Compound	Space group	System	Method	Remark	Result
orthorhombic LaPt₃Al₂	Cmcm	neutral La on the Al site, 24-atom cell	OFR2	-	near-Fermi-level density of states (DOS, window half-width ≈ 0.4 eV) 0.461 states/eV per atom
tetragonal NbVFe₂	P4/mmm	(110) surface plane, 5.9 Å film	DFT (LDA)	doubtful	magnetic moment per atom 0.3 Bohr magnetons per atom
rhombohedral Hf₂Ti₂Cr₃N₇	R3m	As atom occupying a N lattice site (site 6 of 7), 4.76% As	PBEsol+DMFT	-	maximum long-time d-shell magnetic moment in the paramagnetic phase 2.194 μ_B; largest instantaneous d-electron local moment 2.617 μ_B
tetragonal FeSn₄	P4/mcc	(101) surface plane, 8.5 Å film	DFT-HSE06	doubtful: it includes the strain energy of another functional's geometry	γ_surf 0.0 J/m²